Calculated properties

| Crystal | Symmetry | Functional | Density [g/cm³] |
|---|---|---|---|
| MgCa$_{4}$Ba$_{3}$ | P4/mmm | DFT (r2SCAN) | 2.55 |